Computed values

- rhombohedral Gd3NaAs2S2 (R-3m): r²SCAN+rVV10 calculated band gap 0.33 eV
- orthorhombic SbSBrCl6 (Fmm2): r²SCAN+D4 energy of formation -0.58 eV/atom
- defect chalcopyrite cadmium gallium telluride, start: r²SCAN: G₀W₀@r²SCAN least direct gap by G0W0 from r2SCAN 2.28 eV, excess of the least direct gap over the band gap by G0W0 from r2SCAN 0.00 eV
- monoclinic Te6ICl2 (Cm): r²SCAN+rVV10 energy of formation -0.21 eV/atom
- AlAcO3 (Pm-3m): DFT-PBE calculated least direct gap 4.12 eV
- cubic PtHf3 (Pm-3n): DFT-r2SCAN volume 19.5 Å³/atom
- monoclinic SbBrF2 (P21/c): r²SCAN+D4 net moment 0.00 μB/atom
- tetragonal MoTi2Si2 (P4/mbm): DFT-r2SCAN volume 14.7 Å³/atom